Computed values

We ran r²SCAN+rVV10 on the band of the Si-O stretch of OH bonded to Si (mixed with the motion of the slab's own bonds; one mode per cell) at the reacting site after the step O-H* + RuCp2 → O-Ru(C5H5)* + CpH on OH-terminated α-cristobalite SiO₂(101) with 4.9 single Si-OH groups per nm² (1.6 nm² cell) (remark: such values missed their lab check in r2SCAN+rVV10; the product may have lower forms) and found that its ν̃_harm is 927 cm-1 and its harmonic wavenumber with deuterium substituted for hydrogen is 928 cm-1.
When the band of the antisymmetric C-H stretch of CH3 bonded to Si (4 modes per cell) at the reacting site after the step N-H* + SiMe3Cl → N-SiMe2Cl* + CH4 on β-Si₃N₄(0001) functionalized with NH₂ at 6.0/nm² and NH at 6.0/nm² (1.5 nm² cell) is calculated with r²SCAN+rVV10 (remark: such values missed their lab check in r2SCAN+rVV10; the product may have lower forms), the harmonic vibrational frequency (intensity-weighted average) is 3107 cm-1, the ν_anh (Morse estimate) is 2980 cm-1 and the harmonic wavenumber with deuterium substituted for hydrogen is 2299 cm-1.
We ran rev-vdW-DF2 on the band of the bend of GeH bonded to Ge and two Si (2 modes per cell) at the reacting site after the step GeH4(g) → GeH3* + H* (at the two atoms of one dimer (bare Ge and bare Ge)) on otherwise H-passivated Si(001)-(2×1) surface (2.4 nm² cell) (remark: the product may have lower forms) and found that its harmonic vibrational frequency (intensity-weighted average) is 539 cm-1.
We ran RPBE at r²SCAN's lattice on the Hᵢ defect in zircon-type hafnium(IV) silicate (charge +1, C1 symmetry, local vibrational mode: the 3rd highest of 4, a bend or wag of H across its bond to O, in a phonon gap) (remark: its lab check passed, but had no case like this) and found that its ν_harm is 834 cm-1.
We ran r²SCAN+rVV10 on the band of the skeletal bend at C bonded to C and three F (mixed with the skeletal bend at C bonded to C and two O; the 3rd highest in wavenumber of 4 such; 3 modes per cell) at the reacting site after the step OH* + CF3COOH → O2CCF3* + H2O on hydroxylated monoclinic HfO2(-111), with 2.3 terminal OH and 2.3 bridging OH per nm² (1.3 nm² cell) (remark: such values missed their lab check in r2SCAN+rVV10; the product may have lower forms) and found that its harmonic vibrational frequency (intensity-weighted average) is 490 cm-1 and its harmonic wavenumber with deuterium substituted for hydrogen is 490 cm-1.
When the C_Al defect in α-aluminum(III) oxide (charge 0, C3 symmetry, local vibrational mode: the only one, 2-fold degenerate) is calculated with HSE06 at r²SCAN's lattice (remark: its lab check passed, but had no case like this), the ν_harm is 1120 cm-1.
We ran ωB97X-D3(BJ) on gaseous IrF3⁻ (quartet, anion of: iridium trifluoride) (remark: a ground state's spin is unsure) and found that its harm. freq. (mode 1/6, ascending) is 115 cm-1, its harm. freq. (mode 2/6, ascending) is 162 cm-1, its harm. freq. (mode 3/6, ascending) is 171 cm-1, its harm. freq. (mode 4/6, ascending) is 432 cm-1, its harm. freq. (mode 5/6, ascending) is 569 cm-1 and its harm. freq. (mode 6/6, ascending) is 596 cm-1.
When gaseous AsO2 (name: arsenic dioxide) is calculated with ωB97X-D3(BJ), the harm. freq. (mode 1/3, ascending) is 287 cm-1, the harm. freq. (mode 2/3, ascending) is 892 cm-1 and the harm. freq. (mode 3/3, ascending) is 942 cm-1.
We ran ωB97X-D3(BJ) on gaseous VS2⁺ (triplet, rearranged, cation of: vanadium disulfide) and found that its harm. freq. (mode 1/3, ascending) is 315 cm-1, its harm. freq. (mode 2/3, ascending) is 334 cm-1 and its harm. freq. (mode 3/3, ascending) is 647 cm-1.
When the (Hᵢ + Hᵢ) complex in B4 zinc monoxide (charge 0, C3v symmetry, local vibrational mode: the 2nd highest of 3, mainly a rattling of the whole H2 molecule, 2-fold degenerate) is calculated with RPBE at r²SCAN's lattice, the ν_harm is 931 cm-1.
We ran r²SCAN+rVV10 on the band of the rock of CH3 bonded to C (the 2nd highest in wavenumber of 3 such; 2 modes per cell) at the reacting site after the step AsH2C(CH3)3(g) → AsHC(CH3)3* + H* (at two bonded surface atoms (bare Al and bare As)) on clean AlAs(110) (1.4 nm² cell) (remark: the product may have lower forms) and found that its harmonic vibrational frequency (intensity-weighted average) is 1037 cm-1 and its harmonic wavenumber with deuterium substituted for hydrogen is 827 cm-1.
We ran PBEsol at r²SCAN's lattice on the (Oᵢ + Fᵢ) complex in 4H-carborundum (P6₃mc, No. 186) (4H polytype, charge +1, Cs symmetry, local vibrational mode: the only one, mainly a stretch of C-O) and found that its ν_harm is 1155 cm-1.